DFT results

Compound, System, Functional, Remark, Initial-state contribution to the O 1s binding energy shift from the average over O atoms in the defect-free film [eV], Initial-state ΔBE(O 1s) vs. the same atom without the defect [eV]
melt-quenched amorphous InGaZnO4 (quench rate 3 K/ps), "O atom (bonded to 3 In; 2.80 Å from the defect) at an O vacancy holding two H (charge 0; as two H on metals; the missing O was bonded to 2 In and 1 Ga; nearest metals Ga at 1.9 Å, In at 2.0 Å, In at 2.5 Å, Zn at 3.1 Å and Ga at 3.4 Å)", DFT (r2SCAN), not checked against measurements; a learned potential made the glass; with the core hole its sign may differ, -0.26, 0.21